Computed values

At the r2SCAN + harmonic transition-state theory level, oxygen vacancy near the a-SiO2/a-InGaZnO4 interface (model 2) (2.1 Å into the amorphous InGaZnO4 from interface 2, total charge +2, reaction: H in the O vacancy + H on a nearby anion → the vacancy + H2) (remark: one path at one site in one model; only H's modes are counted; no tunnelling; not checked against measurements) shows a forward H/D kinetic isotope effect at 125 °C of 2.3 and a forward H/D kinetic isotope effect at 400 °C of 1.8.
At the r2SCAN + harmonic transition-state theory level, regular O atom near the a-Al2O3/a-In3GaZn2O8 interface (3.9 Å into the amorphous In3GaZn2O8 from interface 1, total charge +1, reaction: O-H → H on another O, sought towards the channel's middle) (remark: one path at one site in one model; may include a change elsewhere in the stack; only H's modes are counted, with one too many at the saddle; no tunnelling; not checked against measurements) shows a forward H/D kinetic isotope effect at 125 °C of 1.0 and a forward H/D kinetic isotope effect at 400 °C of 1.0.